Computed values

Within DFT (r2SCAN), a (100)-oriented surface of Ni3 V2 in Cmcm, no. 63 (12.6 Å slab) is found to have a mean nearest-neighbor separation of 2.439 angstrom, a separation of the film's two opposite outermost atomic planes of 11.44 angstrom and a minimum distance between any two atoms of 2.426 angstrom.
A (100)-oriented surface of Co1 Fe1 Ni1 Pt1 in I-4m2, no. 119 (3.7 Å slab) was studied in DFT (r2SCAN), where its mean nearest-neighbor separation equals 2.462 angstrom, its separation of the film's two opposite outermost atomic planes equals 1.805 angstrom and its minimum distance between any two atoms equals 2.448 angstrom.
A (110)-oriented surface of Al5 Co2 Cu1 Ru2 in P4/mmm, no. 123 (6.3 Å slab) was studied in DFT (PBEsol), where its mean nearest-neighbor separation equals 2.469 angstrom, its separation of the film's two opposite outermost atomic planes equals 4.404 angstrom and its minimum distance between any two atoms equals 2.361 angstrom.
A (10-11)-oriented surface of Ir3 Zn2 in R-3m, no. 166 (4.7 Å slab) was studied in DFT (PBEsol), where its mean nearest-neighbor separation equals 2.509 angstrom, its separation of the film's two opposite outermost atomic planes equals 4.489 angstrom and its minimum distance between any two atoms equals 2.461 angstrom.
The (11-20) surface of ScHfN2 in R-3m (9.5 Å film) was studied in DFT (r2SCAN), where its mean nearest-neighbor separation equals 2.173 angstrom, its separation of the film's two opposite outermost atomic planes equals 7.886 angstrom and its minimum distance between any two atoms equals 2.103 angstrom.
A (11-20)-oriented surface of Ni2 Pd1 Pt1 in R-3m, no. 166 (4.0 Å slab) was studied in DFT (r2SCAN), where its mean nearest-neighbor separation equals 2.436 angstrom, its separation of the film's two opposite outermost atomic planes equals 2.737 angstrom and its minimum distance between any two atoms equals 2.200 angstrom.
A (110)-oriented surface of elpasolite Rb2NaCrF6 (8.9 Å slab) was studied in hybrid DFT (HSE06), where its mean nearest-neighbor separation equals 2.123 angstrom, its separation of the film's two opposite outermost atomic planes equals 8.493 angstrom and its minimum distance between any two atoms equals 1.858 angstrom.
Within hybrid DFT (HSE06), a (001)-oriented surface of Br1 Cs1 O4 in I4_1/amd, no. 141 (7.4 Å slab) is found to have a mean nearest-neighbor separation of 1.877 angstrom, a separation of the film's two opposite outermost atomic planes of 5.516 angstrom and a minimum distance between any two atoms of 1.608 angstrom.
Within DFT (r2SCAN), a (110)-oriented surface of Rh4 Sc5 Zr1 in P4/mmm, no. 123 (6.8 Å slab) is found to have a mean nearest-neighbor separation of 2.711 angstrom, a separation of the film's two opposite outermost atomic planes of 4.674 angstrom and a minimum distance between any two atoms of 2.584 angstrom.
Within hybrid DFT (HSE06), a (100)-oriented surface of Mg2 S5 Zn3 in I-4m2, no. 119 (3.9 Å slab) is found to have a mean nearest-neighbor separation of 2.278 angstrom, a separation of the film's two opposite outermost atomic planes of 2.395 angstrom and a minimum distance between any two atoms of 2.248 angstrom.
A (100)-oriented surface of In1 Sn1 Sr2 in P2_1/m, no. 11 (18.7 Å slab) was studied in DFT (r2SCAN), where its mean nearest-neighbor separation equals 3.189 angstrom, its separation of the film's two opposite outermost atomic planes equals 16.87 angstrom and its minimum distance between any two atoms equals 2.905 angstrom.
A (111)-oriented surface of AuCu3-type YbIn3 (5.3 Å slab) was studied in DFT (r2SCAN) (remark: doubtful), where its mean nearest-neighbor separation equals 3.105 angstrom, its separation of the film's two opposite outermost atomic planes equals 2.836 angstrom and its minimum distance between any two atoms equals 3.086 angstrom.
Within hybrid DFT (HSE06), a (10-11)-oriented surface of strontium monoxide in P6_3/mmc, no. 194 (6.0 Å slab) is found to have a mean nearest-neighbor separation of 2.310 angstrom, a separation of the film's two opposite outermost atomic planes of 4.698 angstrom and a minimum distance between any two atoms of 2.277 angstrom.
A (10-10)-oriented surface of Ge1 Ni1 Zr1 in P6_3mc, no. 186 (3.5 Å slab) was studied in DFT (r2SCAN), where its mean nearest-neighbor separation equals 2.455 angstrom, its separation of the film's two opposite outermost atomic planes equals 2.228 angstrom and its minimum distance between any two atoms equals 2.347 angstrom.
A (11-20)-oriented surface of Hf1 Ni2 Si2 Ti1 in R3m, no. 160 (9.9 Å slab) was studied in DFT (r2SCAN), where its mean nearest-neighbor separation equals 2.359 angstrom, its separation of the film's two opposite outermost atomic planes equals 8.152 angstrom and its minimum distance between any two atoms equals 2.284 angstrom.
Within DFT (r2SCAN), a (0001)-oriented surface of Ag2 Al3 in R-3m, no. 166 (10.8 Å slab) is found to have a mean nearest-neighbor separation of 2.839 angstrom, a separation of the film's two opposite outermost atomic planes of 9.120 angstrom and a minimum distance between any two atoms of 2.819 angstrom.
A (010)-oriented surface of Ba1 La5 Sb6 in C2/m, no. 12 (6.9 Å slab) was studied in DFT (r2SCAN), where its mean nearest-neighbor separation equals 3.249 angstrom, its separation of the film's two opposite outermost atomic planes equals 4.932 angstrom and its minimum distance between any two atoms equals 3.193 angstrom.
Within DFT (PBEsol), a (001) film of Ca3Mg2In2 (about 10 Å thick (on the ordered crystal's own axes), with Sr for the outermost Ca) is found to have a mean nearest-neighbor separation of 3.144 angstrom, a thickness between the outermost atoms of 8.809 angstrom and a distance from a substituted site to the nearest host atom in the film of 3.432 angstrom.
A (11-20)-oriented surface of Au4 Mg1 Y1 Zn2 in R-3m, no. 166 (9.0 Å slab) was studied in DFT (r2SCAN), where its mean nearest-neighbor separation equals 2.722 angstrom, its separation of the film's two opposite outermost atomic planes equals 6.976 angstrom and its minimum distance between any two atoms equals 2.670 angstrom.
Within DFT (PBEsol), a (100) film of CsAgBr2 (about 10 Å thick, with Li for the outermost Ag) is found to have a mean nearest-neighbor separation of 2.822 angstrom, a thickness between the outermost atoms of 8.186 angstrom and a distance from a substituted site to the nearest host atom in the film of 2.449 angstrom.
Within DFT (PBEsol), a (11-20)-oriented surface of dichromium carbide in R-3m, no. 166 (4.1 Å slab) is found to have a mean nearest-neighbor separation of 1.882 angstrom, a separation of the film's two opposite outermost atomic planes of 3.033 angstrom and a minimum distance between any two atoms of 1.854 angstrom.
A (110)-oriented surface of Pt1 Ta1 in Pmma, no. 51 (8.7 Å slab) was studied in DFT (r2SCAN), where its mean nearest-neighbor separation equals 2.659 angstrom, its separation of the film's two opposite outermost atomic planes equals 8.202 angstrom and its minimum distance between any two atoms equals 2.564 angstrom.
The (110) surface of Zr4FeGa in P4/mcc (13.7 Å film) was studied in DFT (r2SCAN), where its mean nearest-neighbor separation equals 2.666 angstrom, its separation of the film's two opposite outermost atomic planes equals 13.02 angstrom and its minimum distance between any two atoms equals 2.396 angstrom.
Within DFT (r2SCAN), a (010)-oriented surface of Bi3 Se2 Te1 Y6 in C2/m, no. 12 (12.8 Å slab) is found to have a mean nearest-neighbor separation of 2.975 angstrom, a separation of the film's two opposite outermost atomic planes of 11.53 angstrom and a minimum distance between any two atoms of 2.861 angstrom.